Computed values

crystal	functional	remark	surface-diffusion hop rate per path, lowest-barrier direction, 25 °C [s⁻¹]	surface-diffusion hop rate per path, lowest-barrier direction, 100 °C [s⁻¹]	surface-diffusion hop rate per path, lowest-barrier direction, 250 °C [s⁻¹]	surface-diffusion hop rate per path, lowest-barrier direction, 400 °C [s⁻¹]
single Cu adatom on the Cu_0.75Ru_0.25 surface alloy on Cu(100) (alloyed in the top layer only)	transition-state theory on RPBE with PBEsol's prefactor	not checked against measurements; the slab's magnetism may be an artefact; the added element's arrangement is assumed	1600	120000	1.7e+07	2.5e+08